Calculated properties

Within r2SCAN, GaSc [Cmcm] is found to have a crystal density of 4.78 g/cc, a decomposition energy (negative if stable) of -35 meV per atom, a cohesive energy of the solid of 4.12 eV atom⁻¹ and a Fermi-level density of states of 0.65 per eV per atom.

Within r2SCAN+rVV10, NiSr$_{4}$ [Cmce] is found to have a crystal density of 3.10 g/cc, a decomposition energy (negative if stable) of 52 meV per atom, a cohesive energy of the solid of 2.49 eV atom⁻¹ and a Fermi-level density of states of 0.66 per eV per atom.

Within r2SCAN+U, VMn$_{2}$O$_{5}$ [Pnma] is found to have a crystal density of 4.06 g/cc and a decomposition energy (negative if stable) of 36 meV per atom.

Within r2SCAN, Ta3VO8 [Cm] is found to have a crystal density of 7.64 g/cc, a decomposition energy (negative if stable) of 92 meV per atom, a cohesive energy of the solid of 7.13 eV atom⁻¹ and a Fermi-level density of states of 0.07 per eV per atom.

NbPd$_{23}$Sr$_{8}$O$_{32}$ [Imm2] was studied in r2SCAN, where its crystal density equals 7.72 g/cc, its decomposition energy (negative if stable) equals 71 meV per atom, its cohesive energy of the solid equals 4.58 eV atom⁻¹ and its Fermi-level density of states equals 0.18 per eV per atom.

MnSn8Ge15O48 [P1] was studied in r2SCAN, where its crystal density equals 4.96 g/cc, its decomposition energy (negative if stable) equals 99 meV per atom and its cohesive energy of the solid equals 4.85 eV atom⁻¹.

NiTi$_{64}$ [P$\bar{6}$m2] (spin-restricted) was studied in r2SCAN, where its crystal density equals 4.62 g/cc, its cohesive energy of the solid equals 4.65 eV atom⁻¹ and its Fermi-level density of states equals 0.962 per eV per atom.

Within r2SCAN, PtZr$_{3}$C [Pnma] is found to have a crystal density of 8.90 g/cc, a cohesive energy of the solid of 7.01 eV atom⁻¹ and a Fermi-level density of states of 0.289 per eV per atom.

Within r2SCAN+rVV10, Sn$_{3}$HgSbP [Imm2] is found to have a crystal density of 6.27 g/cc, a decomposition energy (negative if stable) of 102 meV per atom, a cohesive energy of the solid of 2.84 eV atom⁻¹ and a Fermi-level density of states of 0.19 per eV per atom.

Within r2SCAN+rVV10, oldhamite (calcium sulphide) is found to have a crystal density of 2.62 g/cc, a decomposition energy (negative if stable) of -400 meV per atom and a cohesive energy of the solid of 5.13 eV atom⁻¹. In experiments on it, the density is 2.59 g/cm³ (oldhamite, calculated from X-ray cell) and the cohesive energy is 925 kJ/mol (heats of formation).

Sc5Te4 [I4/m] (no spin) was studied in r2SCAN, where its crystal density equals 4.96 g/cc, its cohesive energy of the solid equals 4.39 eV atom⁻¹ and its Fermi-level density of states equals 1.157 per eV per atom.

Within r2SCAN+rVV10, ZrSr$_{6}$O$_{8}$ [Fm$\bar{3}$m] is found to have a crystal density of 4.79 g/cc, a decomposition energy (negative if stable) of 30 meV per atom and a cohesive energy of the solid of 5.91 eV atom⁻¹.

Within r2SCAN, ZnHf [Pm$\bar{3}$m] is found to have a crystal density of 11.48 g/cc, a cohesive energy of the solid of 4.15 eV atom⁻¹ and a Fermi-level density of states of 0.232 per eV per atom.

Within r2SCAN, Al$_{4}$Zr$_{3}$C$_{6}$ [R$\bar{3}$m] is found to have a crystal density of 4.76 g/cc, a decomposition energy (negative if stable) of 33 meV per atom, a cohesive energy of the solid of 6.52 eV atom⁻¹ and a Fermi-level density of states of 0.15 per eV per atom.

Within r2SCAN+rVV10, K$_{2}$P [R$\bar{3}$m] is found to have a crystal density of 1.99 g/cc, a decomposition energy (negative if stable) of 30 meV per atom and a cohesive energy of the solid of 2.22 eV atom⁻¹.

Within r2SCAN+rVV10, CdAg$_{3}$Si$_{2}$AsSe$_{5}$ [P1] (spin-restricted) is found to have a crystal density of 5.42 g/cc and a cohesive energy of the solid of 3.39 eV atom⁻¹.